Calculated properties

We ran DFT (PBEsol) on V<sub>6</sub>AlGe in Amm2 and found that its elastic Debye temperature is 497.4 K. We ran DFT (r2SCAN) on Mg<sub>2</sub>CdHgSe<sub>4</sub> in Pm and found that its elastic Debye temperature is 157.8 K. We ran DFT (LDA) on CsVCl6 in R-3 and found that its elastic Debye temperature is 190.1 K. We ran hybrid DFT (HSE06) on TaNbSi in Fmmm and found that its elastic Debye temperature is 427.6 K. When SnPtS<sub>4</sub> in Imma is calculated with DFT (PBEsol), the elastic Debye temperature is 267.8 K and the hole mass (harmonic mean over directions) is 0.637 m_e. We ran DFT (PBEsol) on BaSbAuTe<sub>3</sub> in P2<sub>1</sub>/m and found that its elastic Debye temperature is 165.4 K. We ran PET-OMAD-S (machine-learned potential) on ordered Ga<sub>0.25</sub>Al<sub>0.75</sub>Sb in Pm and found that its elastic Debye temperature is 259.8 K. When Sr<sub>2</sub>CuPbTe<sub>4</sub> in P2/m is calculated with DFT (PBEsol), the elastic Debye temperature is 174.7 K. We ran SevenNet-l3i5+D3(BJ) (machine-learned potential) on CsRb<sub>2</sub>KS<sub>2</sub> in P-4m2 and found that its elastic Debye temperature is 141.7 K. We ran DFT (PBEsol) on Rh<sub>2</sub>PdAl in I4/mmm and found that its elastic Debye temperature is 387.7 K. We ran DFT (PBEsol) on Ta<sub>10</sub>VMo in C2/m and found that its elastic Debye temperature is 261.4 K. When SrPbAlTaO<sub>6</sub> in F-43m is calculated with MACE-MPA-0 (machine-learned potential), the elastic Debye temperature is 478.1 K.